First-principles data

crystal & space group & case & method & result \\
\hline
Au$_9$Mg$_2$Mn & P4/mmm & - & DFT-HSE06 & D(E) averaged from about 0.4 eV below to about 0.4 eV above E$_F$ 0.237 states/eV per atom; spin polarization near the Fermi level -8.73 %; largest local spin magnetic moment μ$_{spin}$ 4.584 Bohr magnetons \\
Cu$_5$O$_8$Zn & F$\bar{4}$3m & neutral native O interstitial, simulation box of 28 atoms & r²SCAN+D4 & D(E) averaged from about 0.4 eV below to about 0.4 eV above E$_F$ 0.373 states/eV per atom; spin polarization near the Fermi level 18.95 %; total spin moment m$_s$ of the cell 14.22 Bohr magnetons; largest local spin magnetic moment μ$_{spin}$ 0.966 Bohr magnetons \\